Calculated properties

Q: What does r2SCAN with HSE06 band edges give for the Bi_P defect in cubic GaAl3P4 (gallium aluminum phosphide) (P-43m) (ordered alloy, chemical potentials referenced to the elemental phases) (remark: not checked against measurements)?
A: The defect formation energy E^f for a mid-gap Fermi level is 2.19 eV and the lowest-formation-energy charge state at midgap is 0.00 e.

Q: What does r2SCAN+rVV10 give for C (P63/mmc) (graphitic structure, in tension along [2-1-10], other stresses relaxed)?
A: The strain energy at 1% tensile strain is 2.8 meV per atom, the strain energy at 2.5% tensile strain is 17.4 meV per atom, the strain energy at 5% tensile strain is 66.8 meV per atom, the strain energy at 7.5% tensile strain is 143.2 meV per atom, the strain energy at 10% tensile strain is 242.5 meV per atom and the strain energy at 12.5% tensile strain is 360.5 meV per atom.

Task: estimate the r2SCAN+rVV10//rev-vdW-DF2 result for adsorbed cyclo[CH2CH2CH2CH2CHCH] on C54-phase TiSi2(111) (Si termination) (remark: the same calculation in rev-vdW-DF2 missed its lab check on binding energies).
Answer: adsorption free energy in the harmonic approximation at 200 °C and 10 Pa 0.45 eV, adsorption free energy in the harmonic approximation at 300 °C and 10 Pa 0.73 eV and adsorption free energy in the harmonic approximation at 400 °C and 10 Pa 1.01 eV

Q: What does a collision-limit estimate on r2SCAN-D4//PBE0-D3(BJ) give for the gas-phase reaction Ru(acac)2(CO)2 → Ru(acac)(CO)2 + acac (acac: acetylacetonato) (remark: not checked against measurements)?
A: The common logarithm of an upper bound on the high-pressure-limit rate constant in s⁻¹ at 200 °C is -13.3, the common logarithm of an upper bound on the high-pressure-limit rate constant in s⁻¹ at 300 °C is -7.1 and the common logarithm of an upper bound on the high-pressure-limit rate constant in s⁻¹ at 400 °C is -2.8.

Task: estimate the LAK on r2SCAN geometries result for a Ga atom (bonded to 4 O; 2.95 Å from the defect) at an O vacancy holding one H (charge +1; as H on metal; the missing O was bonded to 1 In, 2 Ga and 1 Zn; nearest metals Ga at 1.9 Å, Ga at 2.2 Å, In at 2.3 Å, Zn at 2.5 Å and Ga at 3.0 Å) in underdense amorphous InGaZnO4 of density 4.75 g/cm³ (remark: such values missed their lab check; a learned potential made the glass).
Answer: NQCC C_Q for Ga-71 -14.2 MHz

Q: What does r²SCAN give for Pd at the Cu/SiO2 coincidence phase boundary, (111) plane of Cu against the O-terminated (0001) plane of α-quartz SiO2 (one impurity atom per 0.66 nm², near-coincidence match of 4:1 surface cells, in-plane rotation 0°, misfit accommodated by straining SiO2 2.8% and 2.8%) (remark: not checked against measurements; an idealized interface, with no sites tried inside the SiO2)?
A: The solute segregation energy to the lowest-energy site from a substitutional site in bulk Cu (negative if bound) is 0.01 eV.

Q: What does GGA-PBEsol give for the band of the symmetric Si-Cl stretch of Cl bonded to Si (one mode per cell) at the reacting site after the step SiH2Cl2(g) → SiHCl2* + H* (at two bonded surface atoms (bare Ge and bare Ge)) on otherwise H-covered Ge(110) (1.4 nm² cell) (remark: not checked against measurements; the product may have lower forms)?
A: The absolute IR intensity A per cell (E-field perpendicular to the surface) is 35 km/mol.

Q: What does RPBE//rev-vdW-DF2 give for H–acac bond cleavage in adsorbed Hacac to give acac* and H* on the (321) face of Mo (Hacac: acetylacetone (enol), acac: acetylacetonate) (remark: not checked against measurements)?
A: The Δ_rE for separately adsorbed species is -1.01 eV.